First-principles data

Formula & Symmetry & Method & Magnetization M [μB per atom] \\
\hline
TlSbO3 & P-31c, No. 163 & r2SCAN+rVV10 & 0.00 \\
Pb2CdO2Cl2 & C2/m & r2SCAN+rVV10 & 0.00 \\